{"formula": "amorphous Al0.5Hf0.5O1.317N0.289", "xc": "r²SCAN with HSE06's shift", "remark": "a learned potential made the glass", "theoretical Tauc gap [eV]": 4.37, "refractive index at a wavelength of 633 nm": 2.023}
{"formula": "amorphous ZnO–In2O3–Ga2O3 (51.9 mol% ZnO, 24.4 mol% In2O3, 23.7 mol% Ga2O3)", "xc": "r2SCAN meta-GGA", "remark": "a learned potential made the glass", "static relative permittivity": 13.5}
{"formula": "amorphous (SiO2)0.75(Y2O3)0.25", "xc": "r²SCAN with HSE06's shift", "remark": "a learned potential made the glass", "theoretical Tauc gap [eV]": 6.39, "refractive index at a wavelength of 633 nm": 1.704}
{"formula": "amorphous Ge33As30Sb6Te31 (at.%)", "xc": "r²SCAN with HSE06's shift", "remark": "a learned potential made the glass", "refractive index at a wavelength of 1550 nm": 4.893}
{"formula": "amorphous Hf53Si47 oxynitride with 22% N", "xc": "r²SCAN+rVV10", "remark": "a learned potential made the glass", "density [g/cm^3]": 6.208, "Young's modulus E [GPa]": 120, "average cation coordination number": 5.07, "average nearest-neighbor bond length [angstrom]": 1.950, "E_form [eV per atom]": -2.86}
{"formula": "amorphous (HfO2)0.765(Nb2O5)0.235", "xc": "r2SCAN meta-GGA", "remark": "a learned potential made the glass", "static relative permittivity": 20.3}
{"formula": "amorphous C56H44 (ρ = 2.476 g/cm³)", "xc": "r²SCAN+rVV10", "remark": "a learned potential made the glass", "Young's modulus E [GPa]": 387, "average coordination number": 3.85, "average nearest-neighbor bond length [angstrom]": 1.498, "E_form [eV per atom]": 0.249, "hydrostatic stress (compression positive) [GPa]": 33}
{"formula": "amorphous (Al2O3)0.67(Y2O3)0.33", "xc": "r²SCAN with HSE06's shift", "remark": "a learned potential made the glass", "theoretical Tauc gap [eV]": 5.76, "refractive index at a wavelength of 633 nm": 1.786}
{"formula": "amorphous (SiO2)0.61(Al2O3)0.22(TiO2)0.171", "xc": "r²SCAN with HSE06's shift", "remark": "a learned potential made the glass", "theoretical Tauc gap [eV]": 4.64, "refractive index at a wavelength of 633 nm": 1.648}
{"formula": "amorphous Fe55B29P16 (at.%)", "xc": "r2SCAN meta-GGA", "remark": "a learned potential made the glass", "density [g/cm^3]": 6.408, "average coordination number": 10.6, "average nearest-neighbor bond length [angstrom]": 2.356, "E_form [eV per atom]": -0.0445}
{"formula": "amorphous As33Sb31Se10S26 (at.%)", "xc": "r²SCAN with HSE06's shift", "remark": "a learned potential made the glass", "refractive index at a wavelength of 1550 nm": 3.603}
{"formula": "amorphous Si36H27B21N16 (ρ = 2.413 g/cm³)", "xc": "r²SCAN+rVV10", "remark": "a learned potential made the glass", "Young's modulus E [GPa]": 139, "average coordination number": 4.17, "average nearest-neighbor bond length [angstrom]": 1.930, "E_form [eV per atom]": -0.127, "hydrostatic stress (compression positive) [GPa]": 6.8}
{"formula": "amorphous As28Te65Se7 (at.%)", "xc": "r²SCAN+rVV10", "remark": "a learned potential made the glass", "density [g/cm^3]": 5.374, "Young's modulus E [GPa]": 18.8, "average coordination number": 2.40, "average nearest-neighbor bond length [angstrom]": 2.684, "E_form [eV per atom]": 0.105}
{"formula": "amorphous (ZrO2)0.75(Y2O3)0.25", "xc": "r2SCAN meta-GGA", "remark": "a learned potential made the glass", "static relative permittivity": 21.2}
{"formula": "amorphous (HfO2)0.473(Al2O3)0.203(Ta2O5)0.149(ZrO2)0.176", "xc": "r²SCAN with HSE06's shift", "remark": "a learned potential made the glass", "theoretical Tauc gap [eV]": 4.95, "refractive index at a wavelength of 633 nm": 2.020}
{"formula": "amorphous La50Al38Si7Ti5 oxide", "xc": "a learned potential", "density [g/cm^3]": 4.833, "number density of atoms [atoms/nm³]": 68.35, "average cation coordination number": 5.656}
{"formula": "amorphous Si oxynitride with 35% N", "xc": "r2SCAN meta-GGA", "remark": "a learned potential made the glass", "E_form [eV per atom]": -2.151}
{"formula": "amorphous (HfO2)0.802(Nb2O5)0.198", "xc": "r2SCAN meta-GGA", "remark": "a learned potential made the glass", "static relative permittivity": 18.8}
{"formula": "amorphous (Ga2O3)0.366(SnO2)0.403(In2O3)0.127(ZnO)0.104", "xc": "r²SCAN+rVV10", "remark": "a learned potential made the glass", "density [g/cm^3]": 6.015, "Young's modulus E [GPa]": 123, "average cation coordination number": 5.18, "average nearest-neighbor bond length [angstrom]": 2.007, "E_form [eV per atom]": -1.87}
{"formula": "amorphous Ge44Ti37Si19 oxide", "xc": "r²SCAN with HSE06's shift", "remark": "a learned potential made the glass", "theoretical Tauc gap [eV]": 4.80, "refractive index at a wavelength of 633 nm": 1.781}
{"formula": "amorphous As9Sb59S32 (at.%)", "xc": "r²SCAN+rVV10", "remark": "a learned potential made the glass", "density [g/cm^3]": 5.106, "Young's modulus E [GPa]": 27.1, "average coordination number": 2.75, "average nearest-neighbor bond length [angstrom]": 2.675, "E_form [eV per atom]": -0.0277}
{"formula": "amorphous Fe42Co14B31P13 (at.%)", "xc": "r2SCAN meta-GGA", "remark": "a learned potential made the glass", "density [g/cm^3]": 6.743, "average coordination number": 11.0, "average nearest-neighbor bond length [angstrom]": 2.347, "E_form [eV per atom]": -0.0667}
{"formula": "amorphous Si0.6La0.24Al0.16O0.57N0.82", "xc": "r²SCAN+rVV10", "remark": "a learned potential made the glass", "density [g/cm^3]": 4.056, "Young's modulus E [GPa]": 142, "average cation coordination number": 4.76, "average nearest-neighbor bond length [angstrom]": 2.046, "E_form [eV per atom]": -2.07}
{"formula": "amorphous Ga11.5As24Te64.5 (at.%)", "xc": "HSE06 hybrid DFT", "remark": "a learned potential made the glass", "theoretical energy gap excluding band tails [eV]": 1.43}
{"formula": "amorphous (ZrO2)0.59(BaO)0.28(GeO2)0.13", "xc": "r²SCAN+rVV10", "remark": "a learned potential made the glass", "density [g/cm^3]": 5.219, "Young's modulus E [GPa]": 81.9, "average cation coordination number": 6.28, "average nearest-neighbor bond length [angstrom]": 2.319, "E_form [eV per atom]": -3.32}
{"formula": "amorphous Ge8As27Sb23Te34.4Se7.6 (at.%)", "xc": "a learned potential", "density [g/cm^3]": 5.474, "number density of atoms [atoms/nm³]": 31.71, "average coordination number": 2.905}
{"formula": "amorphous Sn13Ge18Sb6Se63 (at.%)", "xc": "r2SCAN meta-GGA", "remark": "a learned potential made the glass", "static relative permittivity": 14.8}
{"formula": "amorphous Sn15Ge21Se64 (at.%)", "xc": "r²SCAN+rVV10", "remark": "a learned potential made the glass", "density [g/cm^3]": 4.614, "Young's modulus E [GPa]": 19.5, "average coordination number": 2.74, "average nearest-neighbor bond length [angstrom]": 2.507, "E_form [eV per atom]": -0.259}
{"formula": "amorphous Ge17Sb27Te50Se6 (at.%)", "xc": "r2SCAN meta-GGA", "remark": "a learned potential made the glass", "static relative permittivity": 31.3}
{"formula": "amorphous Ge40As27Te33", "xc": "r²SCAN with HSE06's shift", "remark": "a learned potential made the glass; this method failed a lab check: Tauc gap, between like materials", "theoretical Tauc gap [eV]": 0.441}
{"formula": "amorphous (ZnO)0.446(Al2O3)0.172(SiO2)0.28(In2O3)0.102", "xc": "r2SCAN meta-GGA", "remark": "a learned potential made the glass", "static relative permittivity": 9.60}
{"formula": "amorphous (SiO2)0.667(B2O3)0.19(ZnO)0.143", "xc": "r²SCAN+rVV10", "remark": "a learned potential made the glass", "density [g/cm^3]": 2.413, "Young's modulus E [GPa]": 54.1, "average cation coordination number": 3.69, "average nearest-neighbor bond length [angstrom]": 1.602, "E_form [eV per atom]": -2.70}